Calculated properties

Formula	Symmetry	System	Method	Remark	Result
monoclinic HfSbSe4	#12	-	rVV10	without LO-TO splitting	maximum zone-center phonon frequency (no LO-TO splitting) 206 cm^-1
monoclinic Ga4Ba3Si2	#12	neutral silicon self-interstitial (Si_i), pure-element reservoirs, 27-atom supercell	PBEsol	-	defect formation enthalpy ΔH_f 1.03 eV